According to r2SCAN + SOC, WMoSe4 (P-6m2) (remark: The undoped crystal's own electrons and holes change the coefficient by 10 μV/K or more up to 10¹⁸ per cm³ at 900 K, and the second set's often at heavier doping and lower temperature too. Those values hang on the gap, and on giving electrons and holes the same relaxation time. r2SCAN usually makes a gap too narrow. HSE06 gives these bands a gap of 1.27 eV) has a carrier concentration n = p in the undoped material at 600 K of 1.1e+16 cm⁻³ and a carrier concentration n = p in the undoped material at 900 K of 5.6e+17 cm⁻³.
At the HSE06 + SOC level, lapieite (CuNiSbS3) shows a carrier concentration n = p in the undoped material at 900 K of 8.1e+16 cm⁻³.
According to r2SCAN + SOC, AgIn2PSe2 (I-4m2) (remark: The undoped crystal's own electrons and holes change the coefficient by 10 μV/K or more up to 10¹⁹ per cm³ at 600 K and up to 10¹⁹ at 900 K, and the second set's often at heavier doping and lower temperature too. Those values, of which some even have their sign reversed, hang on the gap, and on giving electrons and holes the same relaxation time. r2SCAN usually makes a gap too narrow. HSE06 gives these bands a gap of 0.81 eV) has a carrier concentration n = p in the undoped material at 300 K of 4.7e+15 cm⁻³, a carrier concentration n = p in the undoped material at 600 K of 4.6e+17 cm⁻³ and a carrier concentration n = p in the undoped material at 900 K of 3e+18 cm⁻³.
According to r2SCAN + SOC, Sr5CaTe6 (C2/m) has a carrier concentration n = p in the undoped material at 900 K of 9e+14 cm⁻³.
At the r2SCAN + SOC level, Ba2Pt3O8 (C2/m) (remark: The undoped crystal's own electrons and holes change the coefficient by 10 μV/K or more up to 10¹⁸ per cm³ at 900 K, and the second set's often at heavier doping and lower temperature too. Those values hang on the gap, and on giving electrons and holes the same relaxation time. r2SCAN usually makes a gap too narrow. HSE06 gives these bands a gap of 2.56 eV) shows a carrier concentration n = p in the undoped material at 600 K of 5.2e+15 cm⁻³ and a carrier concentration n = p in the undoped material at 900 K of 4.7e+17 cm⁻³.
According to r2SCAN + SOC, HgCd4Te5 (R3m) (remark: The undoped crystal's own electrons and holes change the coefficient by 10 μV/K or more up to 10¹⁸ per cm³ at 600 K and up to 10¹⁹ at 900 K, and the second set's often at heavier doping and lower temperature too. Those values, of which some even have their sign reversed, hang on the gap, and on giving electrons and holes the same relaxation time. r2SCAN usually makes a gap too narrow. HSE06 gives these bands a gap of 0.75 eV) has a carrier concentration n = p in the undoped material at 300 K of 7.2e+14 cm⁻³, a carrier concentration n = p in the undoped material at 600 K of 1.2e+17 cm⁻³ and a carrier concentration n = p in the undoped material at 900 K of 9.6e+17 cm⁻³.
According to r2SCAN + SOC, Ga2SiS (I-42d) has a carrier concentration n = p in the undoped material at 900 K of 8e+15 cm⁻³.
According to r2SCAN + SOC, SrYScTe4 (P2/m) (remark: The undoped crystal's own electrons and holes change the coefficient by 10 μV/K or more up to 10¹⁸ per cm³ at 600 K and up to 10¹⁹ at 900 K, and the second set's often at heavier doping and lower temperature too. Those values hang on the gap, and on giving electrons and holes the same relaxation time. r2SCAN usually makes a gap too narrow. HSE06 gives these bands a gap of 0.73 eV) has a carrier concentration n = p in the undoped material at 300 K of 5.1e+15 cm⁻³, a carrier concentration n = p in the undoped material at 600 K of 7.2e+17 cm⁻³ and a carrier concentration n = p in the undoped material at 900 K of 5.4e+18 cm⁻³.
At the r2SCAN + SOC level, KTlO (C2/m) shows a carrier concentration n = p in the undoped material at 900 K of 1.8e+16 cm⁻³.
At the r2SCAN + SOC level, half-Heusler LiGaSi (remark: The undoped crystal's own electrons and holes change the coefficient by 10 μV/K or more up to 10¹⁹ per cm³ at 600 K and up to 10²⁰ at 900 K, and the second set's often at heavier doping and lower temperature too. Those values hang on the gap, and on giving electrons and holes the same relaxation time. r2SCAN usually makes a gap too narrow. HSE06 gives these bands a gap of 0.54 eV) shows a carrier concentration n = p in the undoped material at 300 K of 5.5e+16 cm⁻³, a carrier concentration n = p in the undoped material at 600 K of 3e+18 cm⁻³ and a carrier concentration n = p in the undoped material at 900 K of 1.5e+19 cm⁻³.
According to HSE06 + SOC, AgAuP3 (C2/m) has a carrier concentration n = p in the undoped material at 300 K of 1.3e+14 cm⁻³, a carrier concentration n = p in the undoped material at 600 K of 8.6e+16 cm⁻³ and a carrier concentration n = p in the undoped material at 900 K of 1.1e+18 cm⁻³.
According to HSE06 + SOC, AgCd2AlTe4 (I-42m) has a carrier concentration n = p in the undoped material at 900 K of 8.6e+14 cm⁻³.